According to DD-r2SCANH with spin-orbit coupling, GeS2 [C2/c, No. 15] has an excess of the least direct gap over the band gap by DD-r2SCANH of 0.20 eV. According to DD-r2SCANH with spin-orbit coupling, LuB3O6 [Ibam, No. 72] has an excess of the least direct gap over the band gap by DD-r2SCANH of 0.28 eV.